Simulation summary

At the DFT (PBEsol) level, wurtz-kesterite Cu₂S₄SiZn (-0.5% uniaxial strain along [100]) shows a hole effective mass m_h* harmonically averaged over directions of 0.665 m_e, an E_strained − E_unstrained of 0.229 meV atom⁻¹ and a uniaxial stress (tension positive) of -0.750 GPa. At the DFT (LDA) level, B₂F₂O₃Pb [P31m, no. 157] (remark: doubtful) shows a hole effective mass m_h* harmonically averaged over directions of 1.706 m_e. According to DFT (PBEsol), Al₃As₄In₂P [I4̄m2, no. 119] has a hole effective mass m_h* harmonically averaged over directions of 0.165 m_e. According to DFT (LDA), LaN₂OTa [P4mm, no. 99] (remark: doubtful) has a hole effective mass m_h* harmonically averaged over directions of 0.321 m_e. At the DFT (r2SCAN) level, C₃H₆CrN₂O₆ [P2₁/m, no. 11] (remark: doubtful) shows a hole effective mass m_h* harmonically averaged over directions of 5.365 m_e. According to WC, H₆NiSr [R3̄m, no. 166] has a hole effective mass m_h* harmonically averaged over directions of 0.462 m_e. At the mBEEF level, GaS [R-3m] (at 4 GPa) shows a hole effective mass m_h* harmonically averaged over directions of 0.408 m_e. At the DFT (PBEsol) level, Mg3Hg2SeTe4 [R3m] (on the lattice of Cd3Hg2SeTe4) shows a hole effective mass m_h* harmonically averaged over directions of 0.132 m_e. According to rev-vdW-DF2, Se₃Sn₄Te [Pm, no. 6] has a hole effective mass m_h* harmonically averaged over directions of 0.288 m_e. At the DFT (r2SCAN) level, Hg₂MgS₅Zn₂ [C222₁, no. 20] shows a hole effective mass m_h* harmonically averaged over directions of 0.417 m_e. According to DFT (r2SCAN), Cu₄GeMg₂S₆Se₂Si [Cm, no. 8] (at 5 GPa) has a hole effective mass m_h* harmonically averaged over directions of 0.612 m_e. At the DFT (r2SCAN) level, BaCa₅O₈Zr [Immm, no. 71] (on the lattice of BaSr5ZrO8) (remark: doubtful) shows a hole effective mass m_h* harmonically averaged over directions of 1.206 m_e. At the HSE06+D3 level, O1-NiO₂ [P3̄m1, no. 164] (+1.12% shear strain between [11-20] and [1-100]) (remark: doubtful) shows a hole effective mass m_h* harmonically averaged over directions of 1.883 m_e. At the DFT (LDA) level, NaAlS2 [R3m] shows a hole effective mass m_h* harmonically averaged over directions of 0.783 m_e. At the DFT (PBEsol) level, Cd₆MgS₇ [R3m, no. 160] (-0.75% biaxial strain in the (0001) plane) shows a hole effective mass m_h* harmonically averaged over directions of 0.392 m_e, an E_strained − E_unstrained of 1.010 meV atom⁻¹ and an average of the two in-plane principal stresses (tension taken as positive) of -0.735 GPa. At the mBJ level, BaO₉Sr₂Ti₃ [P3̄m1, no. 164] (+0.8% uniaxial strain along [11-20]) shows a hole effective mass m_h* harmonically averaged over directions of 1.352 m_e. According to DFT (PBEsol), CsRhS₂ [R3m, no. 160] has a hole effective mass m_h* harmonically averaged over directions of 1.230 m_e, a Hill shear modulus of 37.20 GPa, a VRH Young's modulus of 95.10 GPa, a single-crystal elastic constant C11 of 138.2 GPa and a single-crystal elastic constant C12 of 52.10 GPa. At the vdW-DF3-opt2 level, GaHg₂LiSe₄ [I4̄, no. 82] shows a hole effective mass m_h* harmonically averaged over directions of 0.201 m_e. At the DFT (PBEsol) level, KInBr3 [R3] shows a hole effective mass m_h* harmonically averaged over directions of 0.939 m_e, a Hill shear modulus of 5.39 GPa, a VRH Young's modulus of 14.61 GPa, a single-crystal elastic constant C11 of 26.76 GPa and a single-crystal elastic constant C12 of 16.32 GPa. According to r2SCAN+D3(BJ), C₆H₄F₈N₂O₆ [P1̄, no. 2] (-1.5% uniaxial strain along [100], other dimensions held) (remark: doubtful) has a hole effective mass m_h* harmonically averaged over directions of 5.750 m_e. At the DFT (LDA) level, N [P6₃/mmc, no. 194] (at 1.5 GPa) (remark: doubtful) shows a hole effective mass m_h* harmonically averaged over directions of 2.287 m_e. At the PBEsol+D3 level, CO₂-III [Cmce, no. 64] (-1.2% uniaxial strain along [100]) shows a hole effective mass m_h* harmonically averaged over directions of 2.529 m_e. According to DFT (r2SCAN), Cs₂H₄InK [Cm, no. 8] has a hole effective mass m_h* harmonically averaged over directions of 0.493 m_e. At the BEEF-vdW level, CdCu₂Ga₂S₆Zn [P1, no. 1] (+1.2% biaxial strain in the (001) plane) shows a hole effective mass m_h* harmonically averaged over directions of 0.421 m_e. At the DFT (r2SCAN) level, LaNa₂Se₄Y [P2/m, no. 10] shows a hole effective mass m_h* harmonically averaged over directions of 0.676 m_e. At the DFT (PBEsol) level, Ga4Al3PAs6 [R3m] shows a hole effective mass m_h* harmonically averaged over directions of 0.154 m_e. At the DFT (PBEsol) level, Cl₆PdSr [R3̄, no. 148] (remark: doubtful) shows a hole effective mass m_h* harmonically averaged over directions of 2.416 m_e. At the DFT (r2SCAN) level, AlBCu₂Se₄ [Ama2, no. 40] shows a hole effective mass m_h* harmonically averaged over directions of 0.359 m_e. According to r2SCAN+D3(BJ)-ATM, C₁₀H₁₀I₄N₂Zn [P2₁/c, no. 14] (remark: doubtful) has a hole effective mass m_h* harmonically averaged over directions of 7.317 m_e. At the rVV10 level, Cl₁₀H₆Pb₄Si₄ [P1̄, no. 2] (at 4.5 GPa) shows a hole effective mass m_h* harmonically averaged over directions of 0.523 m_e. At the rVV10 level, Ne [Im3̄m, no. 229] (+3% biaxial strain in the (001) plane, other dimensions held) (remark: doubtful: two programs disagree under rVV10) shows a hole effective mass m_h* harmonically averaged over directions of 5.426 m_e and an E_strained − E_unstrained of -1.877 meV atom⁻¹. At the DFT (PBEsol) level, Fr₄P₂Zn [R3̄m, no. 166] shows a hole effective mass m_h* harmonically averaged over directions of 0.852 m_e, a Hill shear modulus of 6.93 GPa, a VRH Young's modulus of 17.95 GPa, a single-crystal elastic constant C11 of 25.09 GPa and a single-crystal elastic constant C12 of 10.80 GPa.